According to LAK, RbH2PO4 (I-42d) has a formation energy from the elements of -2.0 eV/atom. As measured, it has a formation enthalpy of -1569.7 kJ/mol (298 K).
At the PBE level, VRu₂Si (Fm3̄m) shows a μ_spin(V) of 0.81 μB.
According to HSEsol, Cu3CdTi4O12 (Im-3) has a μ_spin(Cu) of 0.72 μB.
At the B3LYP level, Cr3Si-type Mo₃Si shows a B0 of 252 GPa.